With DFT (PBEsol), we obtain for the Ag-Ti compound Ag3Ti5 (space group Amm2) a density of 7.110 g/cm³, a mean distance to the nearest neighbour of 2.741 Å, a lattice constant a of 3.104 Å, a lattice constant b of 6.656 Å, a lattice constant c of 12.73 Å and a mean distance from the Ti site to its 12 nearest neighbours of 2.891 Å.
With PBE+D3(BJ), we obtain for RbNaO8Br2 (space group R3m) a density of 2.578 g/cm³, a mean distance to the nearest neighbour of 1.840 Å, a lattice constant a of 5.729 Å, a lattice constant c of 26.94 Å and a mean distance from the Br site to its 4 nearest neighbours of 1.659 Å.
With DFT (PBEsol), we obtain for Hf3SiO4 (space group Imm2) a density of 10.74 g/cm³, a mean distance to the nearest neighbour of 2.196 Å, a lattice constant a of 2.919 Å, a lattice constant b of 12.59 Å, a lattice constant c of 5.279 Å and a mean distance from the Hf site to its first shell of neighbours of 2.202 Å.
With r2SCAN meta-GGA, we obtain for In3NP2 (space group P3m1) a density of 5.246 g/cm³, a mean distance to the nearest neighbour of 2.362 Å, a lattice constant a of 3.963 Å, a lattice constant c of 9.782 Å and a mean distance from the P site to its 4 nearest neighbours of 2.503 Å.
Calculations on TlBiBr4 (space group Cmmm) with DFT (PBEsol) yield a density of 5.228 g/cm³, a mean distance to the nearest neighbour of 2.902 Å, a lattice constant a of 10.28 Å, a lattice constant b of 10.55 Å, a lattice constant c of 4.294 Å and a mean distance from the Br site to its 3 nearest neighbours of 3.046 Å.
Calculations on the calcium manganese selenide CaMnSe2 (space group I41/amd) with DFT (PBE) yield a density of 4.553 g/cm³, a mean distance to the nearest neighbour of 2.795 Å, a lattice constant a of 8.038 Å, a lattice constant c of 11.42 Å and a mean distance from the Se site to its 6 nearest neighbours of 2.850 Å.
Calculations on gamma-Cu3Sn (space group Fm-3m) with DFT (PBEsol) yield a density of 9.238 g/cm³, a mean distance to the nearest neighbour of 2.624 Å, a lattice constant a of 6.059 Å and a mean distance from the Cu site to its 8 nearest neighbours of 2.624 Å. In the lab, Cu3Sn (Fm-3m) shows a = 6.117 Å (D0_3). In the lab, Cu3Sn (phase not stated) shows a density of 8.9 g/cm³ (298 K).
Calculations on the Au-In compound AuIn2 (space group Fm-3m) with DFT (PBEsol) yield a density of 10.14 g/cm³, a mean distance to the nearest neighbour of 2.830 Å, a lattice constant a of 6.537 Å and a mean distance from the In site to its 4 nearest neighbours of 2.830 Å. In experiments on it, the density is 10.3 g/cm³ and a = 6.515 Å (fluorite type).
Calculations on the barium calcium hafnium oxide BaCaHf2O6 (space group Fm-3m) with DFT (PBE) yield a density of 7.305 g/cm³, a mean distance to the nearest neighbour of 2.249 Å, a lattice constant a of 8.307 Å and a mean distance from the Hf site to its 6 nearest neighbours of 2.077 Å.
Calculations on InAl2BSb4 (space group P3m1) with r2SCAN meta-GGA yield a density of 4.927 g/cm³, a mean distance to the nearest neighbour of 2.563 Å, a lattice constant a of 4.262 Å, a lattice constant c of 14.28 Å and a mean distance from the Sb site to its first shell of neighbours of 2.622 Å.
Calculations on zinc blende gallium phosphide with r2SCAN meta-GGA yield a density of 4.135 g/cm³, a mean distance to the nearest neighbour of 2.359 Å, a lattice constant a of 5.449 Å and a mean distance from the Ga site to its 4 nearest neighbours of 2.359 Å. When it is measured, the density is 4.1297 g/cm³ (single crystal, 300 K) and a = 5.45 Å (zincblende, table headed low temperature).
With DFT (PBE), we obtain for titanium orthosilicate (TiSiO4) (space group R3m) a density of 1.861 g/cm³, a mean distance to the nearest neighbour of 1.679 Å, a lattice constant a of 11.18 Å and a lattice constant c of 13.86 Å.
With DFT (PBE), we obtain for the scandium aluminum nitride Sc2AlN3 (space group I-4m2) a density of 3.319 g/cm³, a mean distance to the nearest neighbour of 2.028 Å, a lattice constant a of 3.339 Å, a lattice constant c of 14.26 Å and a mean distance from the Sc site to its 4 nearest neighbours of 2.099 Å.
Calculations on hafnium silicate (HfSiO4) (space group P-3m1) with DFT (PBE) yield a density of 3.304 g/cm³, a mean distance to the nearest neighbour of 1.748 Å, a lattice constant a of 5.552 Å, a lattice constant c of 10.19 Å and a mean distance from the Hf site to its 4 nearest neighbours of 1.914 Å. Measurements on HfSiO4 (tetragonal, I41/amd) find a density of 7 g/cm³ (298 K).
Calculations on L12 PdAu3 (space group Pm-3m) with DFT (PBEsol) yield a density of 17.47 g/cm³, a mean distance to the nearest neighbour of 2.861 Å, a lattice constant a of 4.047 Å and a mean distance from the Pd site to its 12 nearest neighbours of 2.861 Å.
With PBE+D3(BJ), we obtain for bismuth monoselenide (BiSe) (space group P21/c) a density of 8.076 g/cm³, a mean distance to the nearest neighbour of 2.762 Å, a lattice constant a of 5.855 Å, a lattice constant b of 6.869 Å, a lattice constant c of 8.296 Å and a β of the conventional cell of 134.8 °. Measurements on BiSe (nevskite, P-3m1) find a density of 8.31 g/cm³.